Q: What does r2SCAN-D4//ωB97X-D3(BJ) give for the loss of Br⁻ from AsHBr on gas-phase electron attachment to leave neutral AsH (remark: not checked against measurements)?
A: The 0 K thermochemical limit for the reaction is -0.61 eV.